- α-cristobalite SiO2(101) with 4.9 Cl per nm², recoil ejection of SiCl from the surface, kick along the outward normal to the group SiCl as a whole, which has 3 Si-O bonds to the surface and whose Si lies 1.88 Å below the highest atom, 1.63 nm² cell at 0 K, one trajectory after a recoil of 39.05 eV: r2SCAN molecular dynamics normal translational energy of SiCl at t = 4.97 fs 36.03 eV, normal translational energy of SiCl at t = 10.02 fs 30.31 eV, normal translational energy of SiCl at t = 15.19 fs 25.47 eV, normal translational energy of SiCl at t = 21.38 fs 22.59 eV, normal translational energy of SiCl at t = 27.75 fs 21.03 eV, normal translational energy of SiCl at t = 33.41 fs 19.74 eV